Computed values

Within LAK on r2SCAN geometries, an O atom (bonded to 2 In and 1 Zn; 3.29 Å from the defect) at an O vacancy holding one H (charge +1; as H on metal; the missing O was bonded to 1 In, 1 Ga and 1 Zn; nearest metals Ga at 1.8 Å, Zn at 1.9 Å, In at 2.2 Å, Zn at 3.2 Å and Ga at 3.2 Å) in a-InGaZnO4 cooled at a rate of 270 × 10¹² K/s (remark: such values missed their lab check; a learned potential made the glass) is found to have a nuclear quadrupole coupling constant C_Q of ¹⁷O of 2.91 MHz. the reaction AlH2F* → AlHF* + H* on Al-terminated Al3Ta(110) was studied in rev-vdW-DF2, where its length of the breaking Al-H bond in the transition state equals 2.60 Å, its magnitude of the imaginary vibrational wavenumber at the saddle point, slab kept rigid equals 393 cm-1, its q_Bader(ads) at the TS equals -1.05 e and its ZPE difference between transition state and initial state equals -0.06 eV. the gas-phase reaction ZrCl2(OiPr)2 → ZrCl2(OiPr) + OiPr was studied in a collision-limit estimate on PBE0-D3(BJ) (remark: not checked against measurements), where its maximum possible log10 k∞ at 200 °C, k∞ in s⁻¹ equals -32.1, its maximum possible log10 k∞ at 300 °C, k∞ in s⁻¹ equals -23.0 and its maximum possible log10 k∞ at 400 °C, k∞ in s⁻¹ equals -16.5. Within LC-ωPBE-D3(BJ)/SMD//B3LYP-D4, the reaction of liquid water with Ge(SiH3)3-H (a cluster model of SiGe) that breaks the Ge-H bond (in neat water with 3 additional explicit waters, direct route without adduct formation) (remark: this method missed its lab check) is found to have a G(reactant complex) − G(separated reactants) at 25 °C of 18.1 kJ/mol, a ΔG_TS relative to the free reactants at 25 °C (Ge–O formed, Ge–H broken, H transferred) of 199.3 kJ/mol and a free energy of the product complex with respect to the isolated reactants at 25 °C of 37.2 kJ/mol. SnCl4 adsorbed on a-Si2N2O (NH2: 1.7 nm⁻², OH: 3.4 nm⁻², NH: 3.4 nm⁻²) (A = 1.18 nm² per cell) was studied in ωB97M-V//r2SCAN+rVV10 (remark: not checked against measurements; one patch of a glass that a learned potential made; the slab has a lower form), where its adsorption energy of the intact molecule, negative when bound equals -1.32 eV. Within rev-vdW-DF2//r2SCAN+rVV10, the reaction BuPO3H2* → BuPO3H2 at a full inhibitor layer of butylphosphonic acid (bound by BuPO3H2 + OH* → PC4H10O3* + H2O; 3.4 per nm²) on amorphous TiO2 with 4.1 OH per nm² (1.46 nm² cell) (remark: r2SCAN+rVV10 missed its lab check on layers' densities and losses; one patch of a glass that a learned potential made) is found to have a reaction energy before product desorption of 1.09 eV, a ΔE_rxn to the separated products of 2.52 eV and a desorption energy of the gaseous by-product of 1.43 eV. Within optB86b-vdW, a rhombohedral-stacked WSe2 bilayer in the AbA BcB configuration (biaxial strain of +4%, stacking sequence read from the bottom up, capital letters denote anions) (remark: not checked against measurements) is found to have an electrostatic potential jump from the vacuum below to the vacuum above of -65.8 mV, an ω_shear (rigid layers) of 15.5 cm-1, an out-of-plane rigid-layer mode frequency of 25.9 cm-1, an E_VB(K) − E_(VB−1)(K) of 74 meV and an average electrostatic potential at the top-layer atoms relative to the bottom-layer atoms of -65.0 mV. Within rev-vdW-DF2, Mo(NH2)(PF3)3* on the Mo/N-terminated β-Mo2N(001) surface is found to have a Mo-N bond length of the adsorbed species of 2.21 Å. Within HSE06 on r2SCAN geometries, a Ga atom (neighbours O at 1.86, 1.87 and 1.93 Å; nearest metal Zn at 3.03 Å; 1.75 Å from the defect) with the most spin in its sphere at an O vacancy (charge +1; the missing O was bonded to 2 Ga and 1 Zn; nearest metals Ga at 1.7 Å, Zn at 2.6 Å, Zn at 3.1 Å, Ga at 3.2 Å and Zn at 3.5 Å) in amorphous 1:3:6 indium-gallium-zinc oxide (remark: not checked against measurements; a learned potential made the glass; this method's Ga and In couplings were 30 to 70% too small in two measured radicals; the isotropic part lacks core polarization; this form is never the stable one in HSE06) is found to have a ⁶⁹Ga isotropic HFC constant of 3423 MHz, a smallest-magnitude principal value of the ⁶⁹Ga hyperfine tensor of 3344 MHz, a ⁶⁹Ga hyperfine principal value (intermediate in magnitude) of 3345 MHz and a principal value of A(⁶⁹Ga) with the largest magnitude of 3582 MHz. Within r2SCAN+rVV10//rev-vdW-DF2, the reaction MoCp(CO)2* → Mo(CO)2* + (Cp)* on Mo(110) precovered with 11.4 O per nm² (in-plane cell area 1.75 nm²) (remark: this method puts whole depositions too far uphill; the layer rearranges into a higher form than its reference, and a lower one may exist; the layer has a lower arrangement that the search missed) is found to have a reaction energy for separately adsorbed reactants and products of 1.80 eV. Within r2SCAN meta-GGA, an O atom (bonded to 3 In and 1 Zn; to 2 In and 1 Zn without the defect; 3.59 Å from the defect) at an O vacancy (charge 0; the missing O was bonded to 3 In and 1 Zn; nearest metals In at 2.0 Å, In at 2.4 Å, Zn at 2.6 Å, In at 2.8 Å and Zn at 3.4 Å) in amorphous indium-zinc oxide (1:1 In:Zn) (remark: not checked against measurements; a learned potential made the glass; with the core hole its sign may differ) is found to have an initial-state O 1s binding energy relative to the average for oxygen in the defect-free film of -0.21 eV and an O 1s BE shift (initial state only, same atom, defective minus pristine) of -0.03 eV. SiIOC(CH3)(CHC(CH3)(O)) adsorbed on Ru/Si-terminated CsCl-type RuSi(110) was studied in rev-vdW-DF2, where its total net Bader charge summed over the adsorbate atoms equals -0.01 e, its adsorption-induced work function change at a coverage of one adsorbate per 0.97 nm² equals -0.70 eV and its top harmonic vibrational frequency of the adsorbed species equals 3062 cm-1. A free-standing 1.17 nm thick (100) film of NbP (I41md) (7 atomic layers, 300 K, current along [001]) was studied in PBEsol on rescaled r2SCAN geometries (remark: not checked against measurements; functionals differ widely on its moments; very sensitive to the Fermi level), where its ballistic electrical conductance per unit width with a rigid -0.2 eV shift of the Fermi level equals 2.78 G₀/nm, its ballistic electrical conductance per unit width with a rigid -0.1 eV shift of the Fermi level equals 2.36 G₀/nm, its ballistic electrical conductance per unit width with a rigid +0.1 eV shift of the Fermi level equals 2.00 G₀/nm and its ballistic electrical conductance per unit width with a rigid +0.2 eV shift of the Fermi level equals 2.69 G₀/nm. Within r2SCAN ΔSCF on r2SCAN+rVV10 geometries, a C atom (bonded to 2 C and O) of intact adsorbed acetylacetone (enol) on bare Ge(100) p(2×2) surface with tilted dimers (adsorbate coverage of 0.78 per nm²) (remark: less sure, as electrons probably drifted into a level that the hole pulls down) is found to have a C 1s core-level binding energy (CLBE, from the surface's pre-adsorption vacuum level, aligned to one measured peak) of 290.35 eV. An antimony atom occupying a nitrogen lattice site (SbN) in GaN (gallium(III) nitride) (charge +2, spin 1, about C1 symmetry, nucleus: N with 4 Ga at 1.91 to 1.98 Å, 3.17 Å from the atom with the most spin) was studied in DD-PBE0 on HSE06 geometries (remark: the ground state is unsure), where its isotropic hyperfine parameter A_iso of ¹⁴N equals 5.47 MHz, its b(¹⁴N) in A∥ = a + 2b equals 2.47 MHz, its quadrupolar coupling constant C_Q for nitrogen-14 equals 0.72 MHz and its spin density integrated over the atom's Voronoi cell equals 0.093 electrons. A freestanding 0.21 nm (100) film of orthorhombic Cu-Al compound Cu3Al (Pmmn) (1-atomic-layer slab, lattice constant a smaller than b, T = 300 K, I ∥ [001]) was studied in PBEsol on rescaled r2SCAN geometries (remark: not checked against measurements), where its ballistic conductance normalised to width equals 4.21 G₀/nm, its ballistic electrical conductance divided by cross-section area equals 1.56 ×10¹⁵ S/m², its ballistic G/A as a fraction of the bulk value equals 1.63 and its conductivity relative to bulk at the same constant relaxation time equals 1.95.